Computed values

With HSE06, we obtain for the hydrogen interstitial (H_i) in the vicinity of the SiO₂–4H-SiC(1-100) interface (2.9 Å into the 4H-SiC from interface 1, bonded to 1 C + 1 Si at charge +1, bonded to 3 Si at charge -1) (remark: one site in one model; its depth differs with its charge) a net spin moment of the cell at charge -1 of 0.00 Bohr magnetons, a length of the shortest bond formed by the H atom, with Si, charge state -1 of 1.743 Å and an intrinsic atomic orbital charge, H atom, q = -1 of -0.30 e.

Calculations on near-interfacial V_O in an amorphous Al₂O₃/InGaZnO₄ bilayer, both layers amorphous (5.1 Å deep in the a-InGaZnO₄ layer measured from interface 1, bonded to 2 Ga and 2 Zn) with HSE06 (remark: one site in one model) yield a net spin moment of the cell at charge +2 of 0.00 Bohr magnetons and a nearest Zn–Zn spacing across the vacancy for q = +2 of 2.89 Å.